Simulation summary

crystal  space group  theory  volume per atom [A^3/atom]
Ca2AlTaO6  P21/c  r²SCAN  11.1